Simulation summary

According to LDA, Cs2MoHgF6 (Fm-3m) has a maximum spin magnetic moment on a single atom of 1.850 Bohr magnetons. According to LDA, ordered MoSe0.75S1.25 (Cm) ((100) biaxial strain, ε = -3.6%) (remark: doubtful) has an effective mass of electrons of 0.48 m_0. At the GGA-PBEsol level, ordered Ta0.6Nb0.4C (Cm) (+1% uniaxial strain parallel to [001]) shows a maximum first-shell bond length around tantalum of 2.274 Å and an average transverse strain of -0.344 %. At the PW91 level, FePt (iron platinum) (Pm-3m) (remark: not the ground state) shows a computed Eg of 0.00 eV. Experiment gives FePt (P4/mmm) a band gap of 0 eV (metallic, no gap).